Computed values

BaNiP (Cmce) by r²SCAN => intraband plasma frequency 0.33 eV, RMS Fermi velocity 2.58 ×10⁵ m/s, smallest principal plasma frequency 0.13 eV, ω_p,max 0.48 eV, figure of merit ρλ along the optimal transport axis 898 ×10⁻¹⁶ Ω m²
HfNbMo4 (Cmmm) by r²SCAN => reflectance at 450 nm 60 %, reflectance at 550 nm 59 %, reflectance at 633 nm 59 %, reflectance at 650 nm 60 %
C5H8N6O (P-1) by r2SCAN+rVV10 => K/μ 1.78, longitudinal sound velocity 4.47 km s⁻¹, shear sound velocity 2.53 km s⁻¹, average acoustic velocity 2.81 km s⁻¹, Debye temperature 410 K, minimum lattice thermal conductivity 1.3 W/(m K)
Ta2Co2Al (P4/mbm) by r²SCAN => total DOS at the Fermi energy calculated with SOC 0.34 per eV per atom, cohesive energy with SOC 5.82 eV atom⁻¹
cubic calcium metatantalate by r²SCAN => average Bader volume of Ca 11.9 Å3, average Bader volume of Ta 8.9 Å3, average Bader volume of O 14.4 Å3
La2Ni2Ga (Cmmm) by r²SCAN => average Bader volume of La 22.6 Å3, average Bader volume of Ni 18.1 Å3, average Bader volume of Ga 26.2 Å3
Ba11Sr3 (Immm) by r²SCAN => ρλ product along the least favorable axis 115 ×10⁻¹⁶ Ω m², charge-current spin polarization P_j 13 %
Hf5Mn4Ni (P4/mmm) by r²SCAN => mean atoms-in-molecules (AIM) charge on Hf 1.07 e, mean atoms-in-molecules (AIM) charge on Mn -1.01 e, mean atoms-in-molecules (AIM) charge on Ni -1.32 e
K2CdO2 (Pbcn) by r²SCAN => K/μ 2.56, longitudinal sound velocity 4.28 km s⁻¹, shear sound velocity 2.17 km s⁻¹, average acoustic velocity 2.43 km s⁻¹, Debye temperature 271 K, minimum lattice thermal conductivity 0.67 W/(m K)
CsPH (P1) by r2SCAN+rVV10 => E(VB) − E(VB−1) 0.21 eV
MgRh6As4 (P-6m2) by r²SCAN => n(Rh 4d) per atom summed over filled states 8.3, normalized first moment of the occupied Rh 4d projected density of states about E_F -2.94 eV, n(As 4s) per atom summed over filled states 1.6, normalized first moment of the occupied As 4s projected density of states about E_F -12.53 eV, n(As 4p) per atom summed over filled states 3.5, normalized first moment of the occupied As 4p projected density of states about E_F -5.14 eV
Ti4Sb3 (I-43d) by r²SCAN => formation enthalpy -0.54 eV atom⁻¹
Rb2NaCoH6 (Fm-3m) by HSE => computed electronic band gap 3.84 eV
Ca2Rh3ZnGe4 (P-4m2) by r²SCAN => average volume per atom 18.1 Å³/atom
Ba3Ag9In2 (Immm) by r²SCAN => reflectance at 450 nm 63 %, reflectance at 550 nm 63 %, reflectance at 633 nm 65 %, reflectance at 650 nm 66 %
Pd2TaAl (P4/mmm) by r²SCAN => n(Pd 4d) per atom summed over filled states 9.2, normalized first moment of the occupied Pd 4d projected density of states about E_F -4.24 eV, n(Ta 5d) per atom summed over filled states 3.9, normalized first moment of the occupied Ta 5d projected density of states about E_F -2.38 eV, n(Al 3p) per atom summed over filled states 2.2, normalized first moment of the occupied Al 3p projected density of states about E_F -4.51 eV